First-principles data

At the PBEsol on r2SCAN geometries level, Ni interstitial in a-ZnSnO3 (charge +2, mean over cells) (remark: not checked against measurements; a learned potential made the glass; a lower path may be missing) shows a barrier to migrate 10 Å from its lowest site of 1.71 eV. At the r2SCAN+rVV10 on r2SCAN geometries level, an extra Ir atom in phosphosilicate glass with one P to eight Si (charge 0, mean over cells) (remark: not checked against measurements; the glass is a bond-switching model; a lower path may be missing) shows a barrier to migrate 10 Å from its lowest site of 2.66 eV. According to r2SCAN meta-GGA, W interstitial in a-Si4O5N2 (charge +1, mean over cells) (remark: not checked against measurements; a learned potential made the glass; an electronic state is unsure) has a barrier to migrate 10 Å from its lowest site of 3.48 eV. At the PBEsol on r2SCAN geometries level, Ni interstitial in a-Zr2Al2O7 (charge 0, mean over cells) (remark: not checked against measurements; a learned potential made the glass; charge or spin leaves the guest in some cells; an electronic state is unsure) shows a barrier to migrate 10 Å from its lowest site of 1.66 eV. According to HSE06 on r2SCAN geometries, Co interstitial in a-Al3O3N (charge +1, mean over cells) (remark: not checked against measurements; a learned potential made the glass; a lower path may be missing) has a barrier to migrate 10 Å from its lowest site of 2.24 eV. At the DD-PBE0 on r2SCAN geometries level, an extra Mg atom in borosilicate glass with four B to 15 Si (charge +2, mean over cells) (remark: not checked against measurements; the glass is a bond-switching model) shows a barrier to migrate 10 Å from its lowest site of 1.50 eV. According to r2SCAN meta-GGA, La interstitial in a-WO3 (charge +3, mean over cells) (remark: not checked against measurements; a learned potential made the glass; may be too low, as a lower state was found; a lower path may be missing) has a barrier to migrate 10 Å from its lowest site of 2.23 eV. At the PBEsol on r2SCAN geometries level, an extra Mo atom in amorphous GeS2 (charge +1, mean over cells) (remark: not checked against measurements; a learned potential made the glass; the guest binds to a flaw of the glass in some cells; a lower path may be missing; charge or spin leaves the guest in some cells) shows a barrier to migrate 10 Å from its lowest site of 2.56 eV. At the HSE06 on r2SCAN geometries level, Y interstitial in a-LaAlO3 (charge +3, mean over cells) (remark: not checked against measurements; a learned potential made the glass) shows a barrier to migrate 10 Å from its lowest site of 3.52 eV. According to r2SCAN meta-GGA, W interstitial in a-In2O3 (charge +6, mean over cells) (remark: not checked against measurements; a learned potential made the glass; a saddle is unconfirmed; a lower path may be missing) has a barrier to migrate 10 Å from its lowest site of 6.84 eV. At the HSE06 on r2SCAN geometries level, Rh interstitial in a-TeO2 (charge +1, mean over cells) (remark: not checked against measurements; a learned potential made the glass; a lower path may be missing) shows a barrier to migrate 10 Å from its lowest site of 2.54 eV. According to r2SCAN meta-GGA, an extra Ag atom in organosilicate glass (SiCOH) with two methyl groups to three Si (charge 0, mean over cells) (remark: not checked against measurements; the glass is a bond-switching model) has a barrier to migrate 10 Å from its lowest site of 0.30 eV.